Calculated properties

crystal, symmetry, functional, remark, result
CrRuFeAl, F-43m, MACE-MPA-0 (machine-learned potential), -, shear modulus (Hill average) 83.04 GPa; Young's modulus (Hill average) 216.5 GPa; elastic constant C11 257.4 GPa; elastic constant C12 147.1 GPa; elastic constant C44 109.3 GPa; Poisson's ratio (Hill average) 0.304
MgHg4Se2Te3, I-4m2, SG4, "doubtful: differences from other cells or methods may come from unequal k-meshes, smearings or other settings", shear modulus (Hill average) 12.27 GPa; Young's modulus (Hill average) 33.63 GPa; elastic constant C44 16.19 GPa
Ba2Ca2As2O, "I4/mmm, #139", MACE-MPA-0 (machine-learned potential), -, shear modulus (Hill average) 28.42 GPa; Young's modulus (Hill average) 68.72 GPa; elastic constant C11 83.95 GPa; elastic constant C12 31.04 GPa; elastic constant C13 15.67 GPa; elastic constant C33 67.18 GPa
Ba2TiOS3, "Immm, #71", SevenNet-0+D3(BJ) (machine-learned potential), -, shear modulus (Hill average) 36.30 GPa; Young's modulus (Hill average) 95.37 GPa; Poisson's ratio (Hill average) 0.314; longitudinal speed of sound in a polycrystal 5.362 km/s; transverse speed of sound in a polycrystal 2.794 km/s; elastic Debye temperature 331.3 K